- gas-phase ion-pair formation e⁻ + SiCl2(OSiMe3) → SiCl(OSiMe3)⁺ + Cl⁻ + e⁻: PBE0-D3(BJ)//ωB97X-D3(BJ) (remark: not checked against measurements) thermochemical threshold E_th(0 K) 7.97 eV
- the gas-phase dissociative electron attachment e⁻ + SiHF2Br → SiHFBr⁻ + F: CCSD(T)//ωB97X-D3(BJ) (remark: not checked against measurements) thermochemical threshold E_th(0 K) 4.60 eV
- the gas-phase dissociative ionization e⁻ + BH2(SiMe3) → BH2⁺ + SiMe3 + 2 e⁻: ωB97M-V//ωB97X-D3(BJ) (remark: not checked against measurements) thermochemical threshold E_th(0 K) 11.95 eV
- gas-phase dissociative electron attachment e⁻ + GaMe(O2CH) → GaMe + O2CH⁻: CCSD(T)//ωB97X-D3(BJ) (remark: not checked against measurements) thermochemical threshold E_th(0 K) -0.31 eV
- the gas-phase dissociative ionization e⁻ + HBr → Br⁺ + H + 2 e⁻: CCSD(T)//ωB97X-D3(BJ) (remark: not checked against measurements) thermochemical threshold E_th(0 K) 15.34 eV
- gas-phase DEA reaction MoCl(NH2) + e⁻ → Mo(NH2) + Cl⁻: B2GP-PLYP-D3(BJ)//ωB97X-D3(BJ) (remark: not checked against measurements; a structure keeps a stray imaginary mode) thermochemical threshold E_th(0 K) 0.99 eV
- gas-phase dissociative electron attachment e⁻ + SnCl3(OSiMe3) → SnCl3⁻ + OSiMe3: B2GP-PLYP-D3(BJ)//ωB97X-D3(BJ) (remark: not checked against measurements) thermochemical threshold E_th(0 K) -0.14 eV
- dissociative electron ionisation of an isolated GaFCl molecule into GaCl⁺, atomic fluorine and 2 outgoing electrons: PBE0-D3(BJ)//ωB97X-D3(BJ) (remark: not checked against measurements) thermochemical threshold E_th(0 K) 12.87 eV